Computed values

* Hf10C6As5 (space group P2/m, monoclinic): r²SCAN atomic volume 15.9 Å^3/atom
* Zn2Y11SrS10 (space group C2/m, monoclinic): r²SCAN bulk modulus B0 82 GPa
* Ti3MgC2N2 (space group R-3m, rhombohedral): r²SCAN atomic volume 10.0 Å^3/atom
* Os2Hf3Sb2 (space group I4/mmm, tetragonal): r²SCAN modulus of elasticity in shear 33 GPa, Young's modulus of elasticity 83 GPa
* Ta6Sr4O19 (space group I23, cubic): r²SCAN formation enthalpy -3.23 eV per atom
* Ba6AgS5 (space group C2/m), (10-1) surface: r2SCAN+rVV10 workfunction 1.94 eV
* Sn2Cd2TeI6 (space group P-3m1, trigonal): G₀W₀@r2SCAN (with r2SCAN's spin-orbit coupling added) calculated lowest direct energy gap at the G0W0 level including spin–orbit interaction 1.53 eV, calculated ΔEg (direct minus fundamental, SOC-corrected G0W0) 0.00 eV
* Dy5Tc(BO3)6 (space group P-1): r²SCAN (remark: 4f moments left out; the magnetic order is undecided) magnetization M 0.07 μ_B/atom
* Nb3FeCa3RbO13 (space group P21, monoclinic): r²SCAN mass per unit volume 4.49 g/cm^3, cohesive energy per atom 6.10 eV per atom
* RuSnBi12Y2O24 (space group R-3, rhombohedral): r²SCAN formation enthalpy -1.58 eV per atom
* Nd2La4O9 (space group P-3m1, trigonal): r²SCAN modulus of elasticity in shear 44 GPa, Young's modulus of elasticity 118 GPa
* CoPtH (space group P4/mmm): r²SCAN atomic volume 9.8 Å^3/atom
* IrSc2ThBaGeN (space group P4/nmm, tetragonal): r²SCAN atomic volume 22.4 Å^3/atom
* TiMg6O8 (space group Cmcm, orthorhombic): HSE06 calculated Eg^dir 5.42 eV, mass per unit volume 3.60 g/cm^3, ΔE vs. competing phases 30 meV/atom
* Ca6Cu22In (space group Fm-3m): r²SCAN magnetization M 0.00 μ_B/atom
* PtCu6O8 (space group C2/m, monoclinic): r²SCAN maximum magnetic moment on an individual atom 0.59 μ_B, spontaneous magnetization 0.00 T, spin polarization ratio at the Fermi energy (absolute value) 89 %, energetic preference for ferromagnetism over the lowest-lying alternative ordering -33 meV per magnetic atom
* HgBe7Po6Te2 (space group C2, monoclinic): HSE06 calculated Eg^dir 2.09 eV, calculated fundamental gap including spin–orbit effects 1.37 eV
* Pt3ScCs (space group P-3m1, trigonal): r2SCAN+rVV10 atomic volume 34.3 Å^3/atom
* InZn3LiS5 (space group I-4, tetragonal): HSE06 calculated E_gap 2.98 eV
* CoAl7O12 (space group R-3), (0001) surface, no spin: r²SCAN surface energy 2.02 J/m²
* 4H-SrMnO3 (space group P63/mmc): r2SCAN+U mass per unit volume 5.42 g/cm^3, ΔE vs. competing phases -31 meV/atom
* In2NiPr (space group Cmcm, orthorhombic), (1 3 5)-oriented surface: r²SCAN r2SCAN molecular adsorption energy of CH4 -0.26 eV
* Ir3TiPb4O14 (space group R-3m, rhombohedral), neutral V_{O} center: r2SCAN with the RPA's correction RPA-corrected oxygen vacancy formation energy -0.02 eV
* NiMgSi (space group P4/nmm, tetragonal), (0 0 1)-oriented surface: PET-MAD, on structures that it relaxed and DFT didn't (remark: on (001), nearest to Mg and Si) energy barrier for dissociating gaseous H2 on the surface from a machine learning force field (MLFF), with structures optimised by the same model 0.62 eV, dissociation barrier of adsorbed H2 (MLIP, on MLIP-relaxed structures) 0.70 eV, ETS for H2 dissociation (relaxed and evaluated with an ML potential) 0.62 eV, MLIP energy of adjacent coadsorbed H2 fragments (MLIP-relaxed structures) 0.13 eV